Calculated properties

crystal; space group; theory; remark; result
TaRh5Zn4; P4/mmm; r²SCAN; -; calculated band gap 0.0 eV
Sr2AgAl4Si3; P-4m2; r²SCAN; -; "mean Bader basin volume (Sr) 19.0 Å³; mean Bader basin volume (Ag) 27.4 Å³; mean Bader basin volume (Al) 11.3 Å³; mean Bader basin volume (Si) 32.4 Å³"
Sn2ZnCuCa; #119; r²SCAN; -; "quadrupole coupling size (Cu) 6.92 MHz; highest NQR line (Cu) 3.46 MHz; field gradient Vzz (Zn) -2.03 ×10²¹ V/m²; field gradient's asymmetry (Zn) 0.00; quadrupole coupling size (Zn) 6.00 MHz; highest NQR line (Zn) 1.80 MHz"
MnZnTe2; #115; r²SCAN+rVV10; -; "mean Bader basin volume (Zn) 16.9 Å³; mean Bader basin volume (Mn) 17.0 Å³; mean Bader basin volume (Te) 41.9 Å³"
Ca3Ni6SiB2; R-3m; r²SCAN; metallic, and in good metals electrons carry most of the heat; "bulk over shear modulus 1.95; longitudinal sound speed 6.00 km/s; transverse sound speed 3.31 km/s; mean sound speed 3.69 km/s; Debye temperature 463 K; minimum lattice thermal conductivity 1.2 W/(m K)"
413 MAX phase Ti4AlN3; -; r²SCAN; -; "interband ε2 (0.5 eV) 52; interband ε2 (0.75 eV) 56; interband ε2 (1 eV) 61; interband ε2 (1.25 eV) 34; interband ε2 (1.5 eV) 33; interband ε2 (2 eV) 27"
Zn3Au6Ag2; #12; r²SCAN; -; "colour CIELAB (L*) 90; colour CIELAB (a*) 1; colour CIELAB (b*) 15; colour CIELAB (C*) 15"
BaMgAs2; Fmm2; r²SCAN+rVV10; -; "colour CIELAB (L*) 60; colour CIELAB (a*) 4; colour CIELAB (b*) -6; colour CIELAB (C*) 7"